[PET-OMAD-S (machine-learned potential)] MgScPd₄Ga₂ in #166, neutral scandium-site vacancy (V_Sc), relative to the pure elements, supercell of 32 atoms: formation energy = 2.57 eV
[vdW-DF3-opt2] Pb₅CdS₃Se₃ in #25, neutral lithium interstitial defect (Liᵢ), relative to the pure elements, supercell of 24 atoms: formation energy = -0.32 eV
[r2SCAN+D4] Ag₄Al₃ in #71, neutral silver-site vacancy (V_Ag) (next to 6 Ag and 6 Al), 35-site supercell, μ_Ag at the Ag-rich limit (remark: doubtful: it includes the strain energy of another functional's geometry): formation energy = 0.92 eV
[PET-OMat-S+D3(BJ) (machine-learned potential)] Ga₂Al₂TeSe₃ in #156, neutral selenium-site vacancy (V_Se) (site 2 of 6), relative to the pure elements, supercell of 48 atoms: formation energy = 3.00 eV
[vdW-DF2] TiTaSi4 in F222, neutral Ti vacancy, 36-atom cell, from the pure elements (remark: doubtful: it includes the strain energy of another functional's geometry): formation energy = 2.82 eV
[MS-B86bl] InAlPSb in #156, neutral phosphorus-on-antimony antisite defect (P_Sb), relative to the pure elements, supercell of 36 atoms (remark: doubtful: it includes the strain energy of another functional's geometry): formation energy = -0.85 eV
[r2SCAN] V₂W₃CN₄ in #156, neutral nitrogen-site vacancy (v_N) (site 4 of 4), relative to the pure elements, supercell of 40 atoms: formation energy = 1.67 eV
[PBEsol] Sc2Sn3Bi in I41/amd, neutral Sc interstitial, 24-atom cell, from the pure elements: formation energy = 2.06 eV
[LDA] Ag2CoSn3Se8 in R-3m, neutral Se vacancy (next to 1 Ag and 3 Sn), 28-atom cell, from the pure elements (remark: doubtful: it includes the strain energy of another functional's geometry): formation energy = 1.65 eV
[HSE06] Sr₂Cu₂ZrSe₅ in #12, neutral copper-site vacancy (V_Cu), relative to the pure elements, supercell of 30 atoms (remark: doubtful: it includes the strain energy of another functional's geometry): formation energy = 1.20 eV
[HSE06] Hf₃Ti₄TaN₈ in #166, neutral titanium-on-hafnium antisite defect (Ti_Hf), relative to the pure elements, supercell of 32 atoms (remark: doubtful: it includes the strain energy of another functional's geometry): formation energy = -0.16 eV
[OFR2] GaAlPSb in #10, neutral phosphorus-on-antimony antisite defect (P_Sb), relative to the pure elements, supercell of 32 atoms (remark: doubtful: it includes the strain energy of another functional's geometry): formation energy = -0.79 eV
[r2SCAN] NbRhSi in #62, neutral rhodium-site vacancy (V_Rh), relative to the pure elements, supercell of 24 atoms: formation energy = 3.10 eV
[LDA] Cs₂MgCdP₂ in #115, neutral phosphorus-site vacancy (V_P), relative to the pure elements, supercell of 24 atoms (remark: doubtful: it includes the strain energy of another functional's geometry): formation energy = 2.63 eV
[LDA] CaNiSi₃ in #107, neutral nickel-site vacancy (V_Ni), relative to the pure elements, supercell of 25 atoms (remark: doubtful: it includes the strain energy of another functional's geometry): formation energy = 2.57 eV
[SOGGA] LiAgAl₂S₄ in #82, neutral aluminum-site vacancy (V_Al) (site 2 of 2), relative to the pure elements, supercell of 32 atoms (remark: doubtful: it includes the strain energy of another functional's geometry): formation energy = 6.21 eV
[r2SCAN] LiSrP in #129, neutral strontium-site vacancy (V_Sr), relative to the pure elements, supercell of 24 atoms: formation energy = 4.13 eV
[r2SCAN] Hf₅Ti₂C₇ in #12, neutral hafnium-site vacancy (V_Hf) (site 1 of 3), relative to the pure elements, supercell of 42 atoms: formation energy = 9.71 eV
[SCAN+rVV10] Zn₅SSe₃Te in #8, neutral fluorine interstitial defect (Fᵢ), relative to the pure elements, supercell of 30 atoms (remark: doubtful: it includes the strain energy of another functional's geometry): formation energy = -2.32 eV
[PET-OMat-S (machine-learned potential)] MnFe4CoNi2 in P2/m, neutral Fe vacancy (next to 2 Co, 4 Fe, 2 Mn and 4 Ni), 32-atom cell, from the pure elements: formation energy = 1.80 eV
[HSE06] HfIr₄Al₃ in #123, neutral aluminum-on-hafnium antisite defect (Al_Hf), relative to the pure elements, supercell of 32 atoms (remark: doubtful: it includes the strain energy of another functional's geometry): formation energy = 0.52 eV
[PBEsol] Mn₅FeNi₄ in #83, neutral manganese-on-nickel antisite defect (Mn_Ni), relative to the pure elements, supercell of 30 atoms (remark: doubtful): formation energy = 0.11 eV
[PBEsol] Ti2Nb8Ge3Si3 in P1, neutral Ti-on-Si antisite (site 1 of 2), 32-atom cell, from the pure elements: formation energy = 2.59 eV
[PBEsol] Cu₆InO₈Cl in #225, neutral boron interstitial defect (Bᵢ), relative to the pure elements, supercell of 32 atoms: formation energy = -2.80 eV